Computed values

[vdW-DF-cx] CrWN₂ (space group Cm, monoclinic), Ni atom occupying a Cr lattice site (Ni(Cr)), 1/8 substitution: DOS near EF (about ±0.4 eV) = 0.396 states/eV per atom, degree of spin polarisation around EF = -2.07 %, net spin magnetization integrated over the cell = 2.757 μ_B, max. atomic spin moment ms = 2.382 μ_B
[LDA] Ca4PBr5 (space group C2/m), (010) surface, 8.3 Å film: VBM depth below vacuum = 4.57 eV
[BLYP] Rb2CoF4 (space group I4/mmm), (001) surface, 13.7 Å film (remark: doubtful: it includes the strain energy of another functional's geometry): surface energy = 0.11 J/m^2
[PBEsol] RuCoCu2Al5 (space group Imm2), (010) surface, 12.3 Å film: surface energy = 1.33 J/m^2